DFT results

tetragonal Ca$_2$PdO$_4$ (I4/mmm, tetragonal); r2SCAN+DMFT at 600 K with no U on the anions; conductivity spectral weight from 0 to 0.5 eV in DMFT, normalised to its band-theory value 82 %; DMFT-calculated visible light transmission (VLT) through a 10 nm layer 73.6 %; solar absorptance α$_s$ of the smooth metallic surface (DMFT) 71 %; α$_{DMFT}$(λ = 633 nm) 21.2 per μm; DMFT-calculated reflectivity R at λ = 633 nm 30 %; band gap in the paramagnetic state (DMFT optics) 0.0 eV